compound & symmetry & case & theory & result \\
\hline
BaSrTiSnO6 & F-43m & - & MACE-MPA-0 (machine-learned potential) & frequency of the lowest Γ-point optical mode (negative values denote imaginary frequencies) -65.75 1/cm \\
Au2AgSn & P-6m2 & - & DFT (LDA) & formation enthalpy -0.01 eV atom⁻¹ \\
TiSnSi2O8 & Imm2 & - & DFT-PBE & ρ 4.933 g/cc; average nearest-neighbor distance ⟨dNN⟩ 1.815 Å \\
ordered Sn0.2Si0.8C & P3m1 & (0001) biaxial strain, ε = -2.4% & PET-OMat-S (machine-learned potential) & energy relative to the unstrained structure 20.24 meV atom⁻¹; average in-plane normal stress (+ tensile, − compressive) -12.09 GPa \\